Computed values

DFT-HSE06 gives the (010) surface of MnHfSb2O8 (space group Cmmm) (ending in 2 O over MnHfSb2O4, from the bulk band edges) an ionization potential of 7.09 eV.